Crystal & Symmetry & Case & Theory & Remark & ΔE vs. the calculation with initially parallel spins [meV per Mn atom] \\
\hline
orthorhombic Ge1 La1 Mn1 & Pmmn & spins up-down-up-down & HSE06 & doubtful: it includes the strain energy of another functional's geometry & -485.7 \\